DFT results

A Cu substitutional in diamond (C) (in its lowest form at each charge) was studied in DD-r2SCAN, where its V_rel (q = -1, E_F = VBM) equals 9.2 Å3, its V_rel (q = -1, E_F = CBM) equals 8.3 Å3, its lower bound over defect orientations of the formation energy change per unit tensile biaxial strain in the (001) plane, charge -1, Fermi level at VBM equals -541 meV/%, its largest (most positive) strain derivative of the formation energy among defect orientations, (001) biaxial tension, charge state -1, Fermi level at the valence band maximum equals -450 meV/%, its strain derivative of the defect formation energy for uniaxial stress along [110] (tensile strain positive), charge state -1, E_F at the VBM, minimum over defect orientations equals -346 meV/% and its upper limit over orientations of the formation energy vs. tensile strain slope, uniaxial stress along [110], charge -1, Fermi energy at the valence band edge equals -189 meV/%.
A Pt substitutional in W (Im-3m) was studied in RPBE (remark: the same calculation in PBEsol missed its lab check), where its relaxation volume ΔV_rel equals 0.0 Å3, its formation energy sensitivity to equibiaxial tensile strain in the (110) plane, ∂E_form/∂ε equals 0 meV/% and its strain derivative of the defect formation energy under uniaxial tension along [100] equals 0 meV/%.
N trapped at a vacancy in Zr (P6_3/mmc) (N next to 5 Zr) was studied in r2SCAN (remark: rough, from a coarse k-mesh), where its relaxation volume ΔV_rel equals -3.9 Å3.
Within HSE06, a vacancy of O in wurtzite ZnO (P63mc) (in its lowest form at each charge) (remark: not checked against measurements) is found to have a V_rel (q = +2, E_F = VBM) of 14.6 Å3, a V_rel (q = +2, E_F = CBM) of 19.8 Å3, a strain derivative of the defect formation energy, dE_f/dε, for biaxial tension in the (001) plane, q = +2, E_F at the VBM of -181 meV/% and a strain sensitivity of the charged-state formation energy at the VBM, q = +2, uniaxial tensile stress along [100], signed per unit tensile strain of -51 meV/%.
Within r2SCAN (VASP), P on Sb's site at the intrinsic stacking fault on (111) in AlSb (F-43m) (charge 0) is found to have a relaxation volume far from the fault of -21.3 Å3.
Within r2SCAN, a native Ni interstitial in Ni5Al3 (Cmmm) (with the a axis shorter than b) (remark: a host atom left its site as it relaxed) is found to have a relaxation volume in a 192-site supercell of 19.2 Å3 and a separation between the defect atom and its nearest Ni neighbour of 2.06 Å.
Within r2SCAN, a Rh substitutional on In in bixbyite In2O3 (Ia-3) (in its lowest form at each charge) (remark: not checked against measurements) is found to have a relaxation volume in charge state 0 of -6.3 Å3, a biaxial strain coefficient of the formation energy, (001) plane, tensile strain positive, charge state q = 0 of 66 meV/%, a strain sensitivity of the defect formation energy under [110] uniaxial tensile stress, signed minimum over orientations (q = 0) of 18 meV/% and a dE_f/dε for uniaxial stress ∥ [110] (ε > 0 in tension, q = 0, max. over orientations) of 26 meV/%.
Within r2SCAN, a vacancy–vacancy defect pair (v(C)–v(C)) in 3C-SiC (in its lowest form at each charge) (remark: not checked against measurements) is found to have a V_rel (q = +1, E_F = VBM) of -2.6 Å3, a V_rel (q = +1, E_F = CBM) of -3.1 Å3, a lower bound over defect orientations of the formation energy change per unit tensile biaxial strain in the (001) plane, charge +1, Fermi level at VBM of 21 meV/%, a largest (most positive) strain derivative of the formation energy among defect orientations, (001) biaxial tension, charge state +1, Fermi level at the valence band maximum of 64 meV/%, a strain derivative of the defect formation energy for uniaxial stress along [110] (tensile strain positive), charge state +1, E_F at the VBM, minimum over defect orientations of -98 meV/% and an upper limit over orientations of the formation energy vs. tensile strain slope, uniaxial stress along [110], charge +1, Fermi energy at the valence band edge of 166 meV/%.